Computed values

- WS2, 6 layers, stacked AbA BcB AbA CaC BcB CaC, stacking listed bottom to top, anions in uppercase: LDA (remark: not checked against measurements) mean electrostatic potential at layer 2's atoms minus layer 1's (from the bottom) -65.9 mV, mean electrostatic potential at layer 3's atoms minus layer 2's (from the bottom) 77.5 mV, mean electrostatic potential at layer 4's atoms minus layer 3's (from the bottom) 78.6 mV, mean electrostatic potential at layer 5's atoms minus layer 4's (from the bottom) 78.2 mV, mean electrostatic potential at layer 6's atoms minus layer 5's (from the bottom) -90.8 mV